Computed values

HCOO adsorbed on (111)-oriented rhodium after prior adsorption of 1.9 C₅H₅ groups per nm², slab area 1.57 × 10⁻¹⁴ cm² per cell
functional: rev-vdW-DF2
shortest interfacial O–Rh bond, adsorbate O to surface Rh: 2.13 Å
maximum O-C bond length within the adsorbate: 1.27 Å
C–H bond length in the adsorbate: 1.11 Å